DFT results

We ran DFT-PBE on SnSiO4 (I-4) and found that its average volume per atom is 18.5 Å³/atom.
As measured, GaAs0.25P0.75 (alloy, F-43m) has a band gap of 2.12 eV (300 K, indirect, single-crystal epitaxial film, optical measurement). We ran PBE+D4 on ordered GaAs₀.₂₅P₀.₇₅ (P-43m) and found that its computed bandgap is 1.25 eV.
We ran DFT (LDA) on ordered Sn₀.₅Ge₀.₅ (Fm-3m) and found that its average volume per atom is 22.5 Å³/atom.
We ran DFT-PBEsol on IrRu₃ (Pm-3m) and found that its calculated density is 15.20 g/cm3, its average nearest-neighbor distance is 2.674 Å, its unit-cell parameter a is 3.782 Å and its Ir-site bond length averaged over the 12 nearest neighbours is 2.674 Å.
We ran MACE-MPA-0 (machine-learned potential) on Sn2SrCaHf4O12 (I4/mmm) and found that its lowest Γ-point phonon frequency excluding acoustic modes (imaginary reported as negative) is -155.5 cm^-1.
When half-Heusler TiNiSi is calculated with PET-OMat-S (machine-learned potential) (remark: without LO-TO splitting), the ω_max(Γ) is 334 cm^-1.
Measurements on unstrained SrTiO3 (perovskite, Pm-3m) find a density of 5.12 g/cm³ (from unit-cell volume). We ran DFT-PBEsol on cubic SrTiO3 (Pm-3m) (+1% uniaxial strain along [110]) and found that its calculated density is 5.126 g/cm3, its average nearest-neighbor distance is 2.109 Å, its minimum distance from Ti to its nearest neighbors is 1.944 Å, its distance from Ti to its farthest first-shell neighbor is 1.955 Å and its mean transverse normal strain is -0.234 %.
When SrAu2Se4 (I41/a) is calculated with DFT (LDA), the unit-cell parameter a is 7.363 Å, the lattice parameter c is 12.50 Å, the calculated density is 7.814 g/cm3 and the average nearest-neighbor distance is 2.545 Å.
We ran SCAN on HfGeSi₂O₈ (Pmmm) (remark: doubtful: it includes the strain energy of another functional's geometry) and found that its E_f is -2.72 eV atom⁻¹.
When LiNbNCl (P-6m2) is calculated with MACE-MPA-0 (machine-learned potential), the average volume per atom is 12.8 Å³/atom.
When Sr₂AlNbO₆ (P4/mmm) (-0.75% uniaxial strain along [100]) is calculated with DFT-PBE, the electron band mass is 0.40 m_0.
We ran DFT-r2SCAN on CrFeBAs (Pmn2₁) and found that its net spin moment is 0.88 μB/atom.
We ran SCAN on simple cubic Bi and found that its mean density of states in a window of roughly ±0.2 eV centred on EF is 0.523 states/eV per atom.
We ran DFT-PBE on In4AsSb3 (P3m1) and found that its calculated density is 5.371 g/cm3, its average nearest-neighbor distance is 2.798 Å, its unit-cell parameter a is 4.605 Å, its lattice parameter c is 15.14 Å and its In-site bond length averaged over the 4 nearest neighbours is 2.828 Å.
We ran AM05 on In₄Ga₂P₃As₃ (Cm) (+5.4% shear strain between [001] and [010]) and found that its computed direct band gap is 0.183 eV.
When SnSi3 (Fmm2) is calculated with GFN1-xTB (tight binding), the average volume per atom is 25.4 Å³/atom.
We ran PBEsol+U on ScNiBi (F-43m) (on the lattice of ScNiSb) and found that its bulk elastic modulus is 135 GPa.
When ordered Ge₀.₅Si₀.₅O₂ (I-4m2) is calculated with rigid-ion Morse (force field), the average volume per atom is 9.6 Å³/atom.
When TiTaSi₂ (P-6m2) is calculated with MACE-MPA-0 (machine-learned potential), the GH is 33.74 GPa, the E_Hill is 92.68 GPa, the VRH Poisson's ratio is 0.374, the longitudinal wave speed cL in a polycrystal is 4.674 km s⁻¹, the isotropic aggregate VS is 2.100 km s⁻¹ and the Debye temperature from elastic wave velocities is 283.0 K.
We ran EAM (force field) on TiMo₅ (P4/mmm) and found that its average volume per atom is 15.8 Å³/atom.
When Mg₅In (R32) is calculated with DFT (LDA), the computed bandgap is 0.00 eV.
When VSbCl (P3m1) (on the lattice of TaSbCl) is calculated with vdW-DF-cx, the mean Fermi velocity ⟨vF⟩ is 1.838 10⁵ m/s and the maximum atom-resolved spin moment is 0.871 μB.
We ran PET-OMat-S (machine-learned potential) on CaCo2O4 (Pnma) (+1% uniaxial strain along [100]) and found that its average volume per atom is 9.7 Å³/atom.
When Li₂FeTe₂ (P-4m2) is calculated with DFT-PBE (remark: not the ground state), the spin polarization ratio near the Fermi energy is -94.71 %.
When Sn₃Pb₃Si₂ (P3m1) is calculated with SCAN, the computed bandgap is 0.00 eV.
When a 2D sheet of ZrSe₂ (on the lattice of PtSe2) is calculated with DFT-PBEsol, the E_vac − E_VBM is 5.43 eV.
We ran MACE-MPA-0 (machine-learned potential) on ordered Sn₀.₁Ge₀.₉ (R3m) and found that its lowest Γ-point phonon frequency excluding acoustic modes (imaginary reported as negative) is 41.32 cm^-1.
Experiment gives unstrained YSb (NaCl type, Fm-3m) a bulk modulus of 66 GPa. We ran MACE-MPA-0 (machine-learned potential) on B1 YSb (on the lattice of YBi) and found that its bulk elastic modulus is 46 GPa.
We ran rSCAN on a sheet of TiSTe (-0.75% uniaxial strain in its plane, at right angles to a shortest lattice vector) and found that its work function Φ is 5.14 eV.
We ran DFT-PBE on AlScSi2O7 (C2) and found that its calculated density is 3.373 g/cm3, its average nearest-neighbor distance is 1.706 Å, its unit-cell parameter a is 6.345 Å, its unit-cell parameter b is 8.227 Å, its lattice parameter c is 4.634 Å and its lattice parameter β (conventional cell) is 102.2 deg.
When In3Cu5O4 (C2/m) is calculated with PW91 (remark: doubtful: it includes the strain energy of another functional's geometry), the E_f is -0.46 eV atom⁻¹.
We ran HSE06@PBE on ordered Mo₀.₅W₀.₅O₃ (P4/mmm) (+1.5% biaxial strain in the (001) plane) and found that its computed bandgap is 1.70 eV.